First-principles data

At the LDA level, tantalum pentoxide (Ta<sub>2</sub>O<sub>5</sub>) in Cmmm (+2% (001) biaxial strain) shows an E<sub>strain</sub> of 19.80 meV/atom and a direction-averaged in-plane stress σ<sub>ip</sub> (positive for tension) of 11.18 GPa.
At the PET-OMat-S (machine-learned potential) level, InBN<sub>2</sub> in P-4m2 shows a lattice thermal conductivity at 300 K, averaged over x, y and z of 21.63 W/(m K), a lattice thermal conductivity κ<sub>⊥</sub> (normal to c) at 300 K of 22.63 W/(m K), a c-axis κ<sub>lat</sub> at 300 K of 19.64 W/(m K) and an isotropic average of the lattice thermal conductivity tensor at 300 K in the absence of isotopic disorder of 21.75 W/(m K).
According to PBEsol, NaAlSnTe<sub>4</sub> in I-4 (remark: doubtful) has a ⟨ε<sub>∞</sub>⟩ of 7.857 and a directionally averaged long-wavelength refractive index of 2.803.
According to HISS, Hf<sub>3</sub>ON in R3m (cell parameters taken from Hf<sub>3</sub>CN) has a calculated electronic band gap of 0.00 eV.
At the PBEsol level, SrCa<sub>3</sub>Rh<sub>4</sub>Sn<sub>4</sub> in I4mm shows a formation energy per atom of -0.67 eV/atom.
At the PBEsol level, SrRuIrAs<sub>2</sub> in I-4m2 (cell parameters taken from BaRuIrAs<sub>2</sub>) shows a density of electronic states g(E) within roughly 0.2 eV on either side of the Fermi level of 0.408 states/eV per atom, a direction-averaged Drude plasma frequency of 3.299 eV, an intraband plasma energy for polarisation parallel to the basal plane of 3.535 eV, a Drude ħω_p (c-axis component) of 2.765 eV, a product of resistivity and electron mean free path, averaged over directions of 21.42 10⁻¹⁶ Ω m² and a ρλ perpendicular to the c-axis of 19.83 10⁻¹⁶ Ω m².
At the SG4 level, Ir<sub>2</sub>Si in P-62m shows a cell volume per atom of 13.8 Å³/atom.
According to PBEsol, In<sub>2</sub>SnS in I-42d ((001)-plane biaxial strain: +1.5%, cell clamped out of plane) has an E<sub>strain</sub> of 3.731 meV/atom and a direction-averaged in-plane stress σ<sub>ip</sub> (positive for tension) of 1.265 GPa.
At the LDA level, ScTiInAl in I4/mmm shows a density of electronic states g(E) within roughly 0.2 eV on either side of the Fermi level of 1.157 states/eV per atom and a maximum local spin moment of 0.002 Bohr magnetons.
According to r2SCAN, YCuZn<sub>4</sub> in R3m has a density of electronic states g(E) within roughly 0.2 eV on either side of the Fermi level of 0.464 states/eV per atom.
According to PBEsol, Hf2PdCu2 in I4/mmm has an elastic constant C<sub>33</sub> of 182.1 GPa, an elastic constant C<sub>44</sub> of 52.31 GPa and a Poisson's ratio from the Hill-averaged bulk and shear moduli of 0.420.
According to PBEsol, Cu<sub>2</sub>CdSiTeS<sub>3</sub> in Cm (remark: doubtful) has a ⟨ε<sub>∞</sub>⟩ of 9.255 and a directionally averaged long-wavelength refractive index of 3.042.